DFT results

We ran r2SCAN+rVV10 on t-Hf₀.₅Zr₀.₅O₂:Sr (P42/nmc) with 6.25% Sr on the cation sublattice and 3.12% charge-compensating V_O on the O sublattice (clamped to the polar phase's (111) plane at +2% biaxial strain, in its own lowest orientation, one quasi-random Hf15Zr15Sr2O62 cell) (remark: the tetragonal cell is distorted, and is tetragonal only on average) and found that its mean interatomic distance from Sr to its bonded neighbors is 2.485 Å, its effective coordination number of hafnium is 6.5 and its mean interatomic distance from Hf to its bonded neighbors is 2.130 Å.
We ran r2SCAN+rVV10 on perovskite-type BaTiO₃ in which strontium replaces 2 of the barium atoms and zirconium replaces 2 of the titanium atoms in 8 formula units (one quasi-random cell, stress-free, space group Cm) (remark: not checked against measurements) and found that its ⟨Sr–X⟩ bond length is 2.797 Å, its smallest nearest-neighbor distance around Sr is 2.668 Å, its Sr effective coordination number is 11.3, its maximum displacement d_max of Sr from its ideal site is 0.20 Å, its ⟨Ba–X⟩ bond length is 2.863 Å and its smallest nearest-neighbor distance around Ba is 2.773 Å.